First-principles data

[ωB97X-D3(BJ)] transition state of the gas-phase ligand exchange SiH(N(CH3)2)3 + SiH2Cl2 → SiCl(N(CH3)2)3 + SiH3Cl, reaction path with spin multiplicity 1: r(Si–H) for the bond being broken = 1.87 angstrom, bond order (Mayer) of the Si–H bond undergoing cleavage = 0.28, r(Si–Cl) for the bond being broken = 2.36 angstrom, bond order (Mayer) of the Si–Cl bond undergoing cleavage = 0.61, Si-Cl distance (forming bond) = 2.78 angstrom, MBO of the forming Si–Cl bond = 0.35
[rev-vdW-DF2] the reaction TaCp(CO)4* → Ta(cyclo[CCHCHCHCH])(CO)4* + H* on N-terminated ε-TaN(10-11) (remark: this method puts whole depositions too far uphill; an adsorbate's ring lies on the surface, and has nearly left its metal): reaction energy with each species adsorbed separately = -1.45 eV
[r²SCAN on r²SCAN+rVV10 geometries] clean (100) surface of copper, Cl atom (in Cl5Si2; bonded to Si, and to Cu of the surface; Cl-Si 2.09 Å, Cl-surface Cu 2.60 Å) of reacted Si2Cl6 (split into Cl5Si2 (on Cu) and Cl (on Cu)), surface coverage 0.99 nm⁻² (remark: other products may be lower): initial-state Bader charge of Cl (no core hole) = -0.73 e, QTAIM charge of Cl in the presence of the core hole, including the hole's charge = -0.09 e, change in adsorbate Bader electron population from the ground state to the core-hole state (overestimates electron transfer) = 0.53
[r²SCAN+rVV10] Sn_4 cluster on bare TiSi2(001) with the C54 (Strukturbericht) structure, lowest-energy flat-lying configuration (remark: the thin slab distorts; the surface is metastable, as it has a lower form): closest Sn···Sn contact within the cluster = 2.97 angstrom, d_min to surface Si = 2.60 angstrom, Q_Bader of the cluster = -0.31 e, cluster-projected net spin moment, Hirshfeld scheme = 0.0 μB, adhesion energy relative to the free cluster frozen in its supported geometry (positive = bound) = 10.28 eV